DFT results

## monoclinic SrNb2O6 (010)/monoclinic Cu2SnS3 (010)
r2SCAN+rVV10 results
interfacial work of separation: 0.710 J/m^2
shortest interfacial contact distance: 2.04 Å
interfacial dipole energy: -0.331 eV

## cubic Al (111)/rhombohedral Bi4Se3 (0001)
r2SCAN+rVV10 results
interfacial work of separation: 0.623 J/m^2
shortest interfacial contact distance: 2.96 Å
junction contact potential: -0.321 eV

## rhombohedral PtCoO2 (0001)/hexagonal WSe2 (0001)
r2SCAN+rVV10 results
remark: this method failed a lab check: work of separation
interfacial work of separation: 2.12 J/m^2

## hexagonal V2AlC (0001)/cubic MgPd (111)
r2SCAN+rVV10 results
interfacial work of separation: 3.43 J/m^2
shortest interfacial contact distance: 2.49 Å
junction contact potential: 0.431 eV

## P-3m1 Mg3Nb6O11(01-12) on P3121 Te(10-10)
r2SCAN+rVV10 results
interfacial work of separation: 1.39 J/m^2
shortest interfacial contact distance: 2.79 Å
interfacial dipole energy: -1.08 eV

## hexagonal Hf (10-10)/orthorhombic Cr3C (001)
r2SCAN+rVV10 results
interfacial work of separation: 5.47 J/m^2
shortest interfacial contact distance: 2.36 Å
junction contact potential: -0.591 eV

## cubic Nb3Sn (110)/cubic TiN (100)
r2SCAN+rVV10 results
interfacial work of separation: 3.02 J/m^2
shortest interfacial contact distance: 2.04 Å
junction contact potential: 0.862 eV

## cubic CoSi (100)/cubic Ta (100)
r2SCAN+rVV10 results
interfacial work of separation: 4.01 J/m^2
shortest interfacial contact distance: 2.34 Å
junction contact potential: 0.645 eV

## cubic Ag (100)/orthorhombic BaSiO3 (001)
r2SCAN+rVV10 results
remark: this method failed a lab check: work of separation
interfacial work of separation: 0.550 J/m^2

## rhombohedral Sb2Te2Se (0001)/orthorhombic Sr2SnS4 (100)
r2SCAN+rVV10 results
interfacial work of separation: 0.278 J/m^2
shortest interfacial contact distance: 3.25 Å
interfacial dipole energy: 0.257 eV

## tetragonal BaZrN2 (001)/cubic BP (100)
r2SCAN+rVV10 results
interfacial work of separation: 1.31 J/m^2
shortest interfacial contact distance: 1.37 Å

## tetragonal In (001)/cubic LaTe (100)
r2SCAN+rVV10 results
interfacial work of separation: 1.28 J/m^2
shortest interfacial contact distance: 3.45 Å
junction contact potential: 1.19 eV

## hexagonal Na3As (0001)/hexagonal MoSe2 (0001)
r2SCAN+rVV10 results
interfacial work of separation: 0.397 J/m^2
shortest interfacial contact distance: 2.96 Å
interfacial dipole energy: -1.55 eV

## Pnma TiSi(001) on Pm-3n V3Ge(110)
r2SCAN+rVV10 results
interfacial work of separation: 4.13 J/m^2
shortest interfacial contact distance: 2.33 Å
junction contact potential: 0.205 eV

## Ca(001) on V-ended V2AlC(0001) (211 MAX structure)
r2SCAN+rVV10 results
interfacial work of separation: 2.14 J/m^2
effective work of adhesion min(W_sep, 2γ_metal): 1.10 J/m^2
wetting angle: 0 deg
metal–substrate distance: 2.72 Å

## rhombohedral oxyfluoride-structured YOF (0001) covered by Ni (111)
r2SCAN+rVV10 results
remark: this method failed a lab check: a work of adhesion's change between two substrates
interfacial work of separation: 0.570 J/m^2
effective work of adhesion min(W_sep, 2γ_metal): 0.569 J/m^2
wetting angle: 140 deg

## BL Nb3WSe8
r2SCAN+rVV10 results
remark: this method failed a lab check: work of separation
work of adhesion: 0.374 J/m^2

## orthorhombic SrZnO2 (001)/cubic Cu2O (111)
r2SCAN+rVV10 results
interfacial work of separation: 1.63 J/m^2
shortest interfacial contact distance: 1.85 Å
interfacial dipole energy: -1.32 eV

## orthorhombic BaCO3 (001)/hexagonal MoTe2 (0001)
r2SCAN+rVV10 results
interfacial work of separation: 0.257 J/m^2
shortest interfacial contact distance: 3.44 Å
interfacial dipole energy: -0.436 eV

## rhombohedral CuCrO2 (1-102)/tetragonal Ba3TiS5 (001)
r2SCAN+rVV10 results
interfacial work of separation: 0.828 J/m^2
shortest interfacial contact distance: 2.34 Å
interfacial dipole energy: 0.308 eV

## hexagonal MoC (11-20)/W (110) [Pm-3n]
r2SCAN+rVV10 results
interfacial work of separation: 5.49 J/m^2
shortest interfacial contact distance: 1.98 Å
junction contact potential: 0.208 eV

## tetragonal WSi2 (110)/hexagonal AlTi4N3 (0001)
r2SCAN+rVV10 results
interfacial work of separation: 5.18 J/m^2
shortest interfacial contact distance: 2.47 Å
junction contact potential: -0.576 eV

## cubic NdHg (100)/tetragonal CdSiAs2 (101)
r2SCAN+rVV10 results
remark: this method failed a lab check: work of separation
interfacial work of separation: 2.30 J/m^2

## tetragonal AgAuF4 (100)/tetragonal BaSrTi2O6 (110) [perovskite (100)]
r2SCAN+rVV10 results
interfacial work of separation: 0.872 J/m^2
shortest interfacial contact distance: 2.09 Å
interfacial dipole energy: 0.933 eV

## I41/amd YSi2(001) on Pm-3m Ti3AlC(100)
r2SCAN+rVV10 results
interfacial work of separation: 2.67 J/m^2
shortest interfacial contact distance: 2.42 Å
junction contact potential: 0.716 eV

## cubic Ti3AlN (100)/tetragonal CuInTe2 (001)
r2SCAN+rVV10 results
remark: this method failed a lab check: work of separation
interfacial work of separation: 1.89 J/m^2

## cubic Sc4C3 (100)/rhombohedral Ga2O3 (01-12)
r2SCAN+rVV10 results
interfacial work of separation: 2.88 J/m^2
shortest interfacial contact distance: 1.94 Å
interfacial dipole energy: -1.10 eV

## hexagonal YCu5 (0001)/cubic Cu (111)
r2SCAN+rVV10 results
interfacial work of separation: 3.43 J/m^2
shortest interfacial contact distance: 2.47 Å
junction contact potential: -0.328 eV

## orthorhombic Ni3B (010)/hexagonal BeO (10-10)
r2SCAN+rVV10 results
remark: this method failed a lab check: work of separation
interfacial work of separation: 1.86 J/m^2

## cubic HfC (100)/cubic ZrC (100)
r2SCAN+rVV10 results
interfacial work of separation: 4.18 J/m^2
shortest interfacial contact distance: 2.32 Å
junction contact potential: 0.164 eV

## cubic Cu (110)/cubic PtAs2 (110)
r2SCAN+rVV10 results
remark: this method failed a lab check: work of separation
interfacial work of separation: 2.50 J/m^2

## hexagonal CaAgP (10-10)/trigonal CaZn2P2 (0001)
r2SCAN+rVV10 results
interfacial work of separation: 1.54 J/m^2
shortest interfacial contact distance: 2.37 Å